First-principles data

Calculations on the Cu_Au (q = 0) defect (next to 4 Au and 8 Cu) in Au₃Cu₅ intermetallic in No. 65 (32-atom cell) with r2SCAN yield a density of states within about 0.4 eV of the Fermi level of 0.271 states/eV per atom.
Calculations on Fe₄AlSi₃ (iron aluminum silicide) in No. 123 with MS-B86bl yield a density of states within about 0.4 eV of the Fermi level of 0.406 states/eV per atom.
With r2SCAN+D3(BJ), we obtain for Pt2S2SeTe in P3m1 a density of states within about 0.4 eV of the Fermi level of 0.210 states/eV per atom.
With TM, we obtain for Y2Ir3Zn in R-3m a density of states within about 0.4 eV of the Fermi level of 0.731 states/eV per atom.
Calculations on the Bi_Mo defect in W₂TiMoS₈ (tungsten titanium molybdenum sulfide) in No. 156 (1 in 4) with GFN1-xTB (tight binding) (remark: doubtful: it relaxed to a cell whose proportions differ from the given one's by over 8%) yield a density of states within about 0.4 eV of the Fermi level of 0.363 states/eV per atom.
With BEEF-vdW, we obtain for the Bi_Sn defect in HfRh₆Sn intermetallic in No. 123 (1 in 4) a density of states within about 0.4 eV of the Fermi level of 0.881 states/eV per atom.
Calculations on the Ti_Zr defect in CdI2-type zirconium ditelluride (25% Ti) with SCAN yield a density of states within about 0.4 eV of the Fermi level of 0.318 states/eV per atom.
With HSE06, we obtain for the Co_Ni defect (next to 3 Ge and 3 Si) in Pt₄Ni₄Ge₅Si₃ in No. 8 (1 in 8) a density of states within about 0.4 eV of the Fermi level of 0.238 states/eV per atom.
Calculations on PdPtSn intermetallic in No. 11 with PBEsol yield a density of states within about 0.4 eV of the Fermi level of 0.278 states/eV per atom.
With OFR2, we obtain for Mg₂RuPt₉ intermetallic in No. 123 a density of states within about 0.4 eV of the Fermi level of 0.967 states/eV per atom.
With LDA, we obtain for Ag₂IrF₆ (silver iridium fluoride) in No. 162 a density of states within about 0.4 eV of the Fermi level of 0.673 states/eV per atom, a spin polarisation near the Fermi level of -33.95 % and a largest spin moment on one atom of 0.657 μB.
With HSE06, we obtain for Au₂Cu₂Sn intermetallic in No. 127 a density of states within about 0.4 eV of the Fermi level of 0.226 states/eV per atom.